Calculations on a lead dopant on a bismuth site in K2ScBiTe4 (space group P2/m) (sublattice concentration 1/4) with PBEsol yield a substitution energy E_sub of 0.48 eV.
With r²SCAN, we obtain for Ba substituting for Sr in SrMgInAl2 (space group Imm2) (1 in 9) a substitution energy E_sub of -0.03 eV.
With rVV10, we obtain for ZrSn3S5Te3 (space group P3m1) a near-Fermi-level density of states (DOS, window half-width ≈ 0.4 eV) of 0.350 states/eV per atom.
With HSE03, we obtain for a neutral La vacancy (next to 3 Ag and 10 Mg) in Mg4La2PtAg (space group Amm2) (32-atom cell) a near-Fermi-level density of states (DOS, window half-width ≈ 0.4 eV) of 0.521 states/eV per atom.
With HSE06, we obtain for Pt substituting for Zn in LiNbO3-type ZnTiO3 (space group R3c) (1 in 8) a substitution energy E_sub of 4.16 eV.
Calculations on Y3RhGa3Si2 (space group P-62m) with PET-OMat-S (machine-learned potential) yield a G_H of 59.05 GPa, an isotropic Young's modulus in the Voigt–Reuss–Hill (VRH) scheme of 145.6 GPa, a C11 of 146.9 GPa, a C12 of 44.94 GPa, a C13 of 66.50 GPa and a C33 of 176.8 GPa.
Calculations on potassium manganese trichloride (KMnCl3) (space group P4/mbm) with PET-OMat-S (machine-learned potential) (remark: not the ground state) yield a G_H of 14.48 GPa, an isotropic Young's modulus in the Voigt–Reuss–Hill (VRH) scheme of 37.78 GPa, a C11 of 46.47 GPa, a C12 of 20.37 GPa, a C13 of 25.94 GPa and a C33 of 55.26 GPa.
Calculations on the (100) surface of Ti2Co (space group I4/mcm) (5.8 Å film) with r2SCAN+rVV10 yield a near-Fermi-level density of states (DOS, window half-width ≈ 0.2 eV) of 1.516 states/eV per atom.
With PBEsol, we obtain for the (001) surface of BeAs2 (space group P21/c) (11.0 Å film) an E_vac − E_VBM of 5.16 eV.
With PBEsol, we obtain for the (110) face of Ag2Cu7 (space group Immm) (8.4 Å thick film) a near-Fermi-level density of states (DOS, window half-width ≈ 0.2 eV) of 0.307 states/eV per atom.
With HSE06, we obtain for the (100) surface of AgSn5Sb4 (space group I4/mmm) (6.0 Å film) a vacuum work function of 4.30 eV.
With r2SCAN+D3(BJ)-ATM+SOC, we obtain for CdHg3ZnTe5 (space group Imm2) (remark: doubtful: it includes the strain energy of another functional's geometry) an enthalpy of formation of -0.32 eV atom⁻¹.
With HSE06, we obtain for CaPd2Sn (space group Pmmn) a near-Fermi-level density of states (DOS, window half-width ≈ 0.2 eV) of 0.326 states/eV per atom.
With PBEsol, we obtain for the (110) face of Zr2RuZn (space group P4/mmm) (11.5 Å thick film) a vacuum work function of 4.11 eV.
With PBEsol, we obtain for the (100) face of Ba2InO3F (space group P4/nmm) (4.2 Å thick film) a γ_surf of 0.68 J m⁻².
Calculations on Zr4PdAu (space group P4/mmm) with HSE06 yield an atomic volume of 20.5 Å^3/atom.